Simulation summary

When the reaction In-O + NH3 → In-NH2 + H-O of one molecule with one In-O bond in a-In2O3 (at a 2.15 Å In–O bond taken as representative, attacked In coordinated to 5 O, leaving O to 4 In at angles of 99°, 102° and 107° to the bond, FS) is calculated with r²SCAN+rVV10 (remark: a learned potential made the glass; other bonds change too; the attacked bond doesn't fully break), the Bader charge on the attacked In atom is 1.95 e, the net Bader charge on the departing O is -1.30 e, the q_Bader(N of the molecule) is -1.47 e and the net atomic charge of the transferred H from Bader analysis is 0.63 e.